Calculated properties

When Si-site Pd (Pd_Si) in β-silicon nitride [P6₃/m] (overall spin moment 1 μB when the defect charge is +1, 2 μB when it is 0) is calculated with HSE06 (remark: the spin is unsure), the mass-weighted displacement ΔQ between charge states +1 and 0 is 1.78 amu^½ Å and the maximum ionic displacement between the +1 and 0 charge states is 0.18 Å.
When the N interstitial (Nᵢ) in baddeleyite-type hafnium oxide (overall spin moment 1 μB when the defect charge is +2, 0 μB when it is +1) is calculated with r2SCAN, the mass-weighted displacement ΔQ between charge states +2 and +1 is 3.49 amu^½ Å and the maximum ionic displacement between the +2 and +1 charge states is 0.42 Å.
We ran HISS on Te on O's site in β-Ga2O3 [C2/m] (on the O site with 3 Ga neighbours at a mean 1.91 Å, net spin 1 μB at charge +1 and 0 μB at charge 0) (remark: one charge is never the lowest (negative U)) and found that its mass-weighted displacement ΔQ between charge states +1 and 0 is 3.65 amu^½ Å and its maximum ionic displacement between the +1 and 0 charge states is 0.25 Å.
We ran r2SCAN on the Co interstitial (Coᵢ) in alpha-alumina (overall spin moment 0 μB when the defect charge is -1, 1 μB when it is -2) (remark: one charge would lose its carrier to a band) and found that its mass-weighted displacement ΔQ between charge states -1 and -2 is 7.93 amu^½ Å and its maximum ionic displacement between the -1 and -2 charge states is 0.84 Å.
We ran DD-r2SCAN on Si-site Be (Be_Si) in low quartz (silica) (overall spin moment 1 μB when the defect charge is -1, 0 μB when it is -2) and found that its mass-weighted displacement ΔQ between charge states -1 and -2 is 2.15 amu^½ Å and its maximum ionic displacement between the -1 and -2 charge states is 0.33 Å.
When the H interstitial (Hᵢ) in diamond cubic silicon [Fd3̄m] (overall spin moment 0 μB when the defect charge is +1, 1 μB when it is 0) is calculated with HSE06 (remark: one charge is never the lowest (negative U)), the mass-weighted displacement ΔQ between charge states +1 and 0 is 0.55 amu^½ Å and the maximum ionic displacement between the +1 and 0 charge states is 0.04 Å.
We ran HISS on a pair made of Si-site P and the H interstitial (P_Si–Hᵢ) in 4H-silicon carbide [P6₃mc] (at a hexagonal (h) Si lattice site, total spin moment 1 μB in the +1 charge state and 0 μB in the 0 charge state, a metastable rather than ground state in the +1 charge state) (remark: one charge is never the lowest (negative U)) and found that its mass-weighted displacement ΔQ between charge states +1 and 0 is 1.40 amu^½ Å and its maximum ionic displacement between the +1 and 0 charge states is 0.31 Å.
When Al-site Ni (Ni_Al) in wurtzite aluminum nitride [P6₃mc] (overall spin moment 2 μB when the defect charge is -1, 1 μB when it is -2) is calculated with r2SCAN, the mass-weighted displacement ΔQ between charge states -1 and -2 is 2.25 amu^½ Å and the maximum ionic displacement between the -1 and -2 charge states is 0.27 Å.